At the r2SCAN+rVV10 with HSE06 band edges level, an Ag$_2$F (01$\bar{1}$1) contact on MgBr$_2$ (0001) (remark: this method failed a lab check: a barrier's change between two metals on one substrate) shows an electron barrier height of 1.62 eV and a hole barrier height of 3.84 eV.
At the r2SCAN+rVV10 level, Cr(110) on Al-ended Ta2AlC(0001) (211 MAX structure) shows an interface separation energy of 3.66 J/m², a W$_{adh}$ (upper limit 2 × metal surface energy) of 3.66 J/m² and an interfacial spacing d of 2.19 angstrom.
At the r2SCAN+rVV10 level, R-3m Y2C(0001) on P63mc Ru7B3(0001) shows a work of separation per unit area of 3.87 J/m², a minimum distance across the interface d$_{min}$ of 2.81 angstrom and a work function of the film minus that of the substrate of -0.841 eV.
According to r²SCAN, Pt$_3$Ta/a-Al$_2$O$_3$ (remark: a learned potential made the glass) has a vacuum work function of the separated metal slab of 4.79 eV and an unrelaxed W$_{ad}$ of 1.62 J/m².
At the r2SCAN+rVV10 level, P6/mmm YCu5(10-10) on Fm-3m HfO2(111) (remark: this method failed a lab check: work of separation) shows a work of separation per unit area of 1.63 J/m².
According to r2SCAN+rVV10, P (010) covered by AlSb (100) has a work of separation per unit area of 0.394 J/m², a minimum distance across the interface d$_{min}$ of 2.62 angstrom and an interfacial dipole of 0.629 eV.
At the r2SCAN+rVV10 with HSE06 band edges level, a CuCl (110)/Y$_2$O$_3$ (110) stack shows a valence band offset ΔE$_v$ (positive if lower in the substrate) of 2.42 eV and a conduction band offset ΔE$_c$ (positive if lower in the substrate) of -0.898 eV.
According to r2SCAN+rVV10 with HSE06 band edges, R-3m KYS2(10-14) on R-3m KHoS2(10-14) (remark: 4f levels left out) has a valence band offset ΔE$_v$ (positive if lower in the substrate) of -0.128 eV and a conduction band offset ΔE$_c$ (positive if lower in the substrate) of -0.0561 eV.